DFT results

Calculations on LiCa$_{2}$AlO$_{4}$ (#121) with AM05 yield an orientationally averaged effective hole mass (harmonic average) of 5.632 m₀.
Calculations on Mo$_{4}$Cr (#87) with PBEsol yield a lowest Γ-point phonon frequency excluding acoustic modes (imaginary reported as negative) of 170.0 1/cm.